Within r2SCAN+rVV10, tetragonal Cs3PtO4 in #139 is found to have a volume of 22.3 Å³/atom.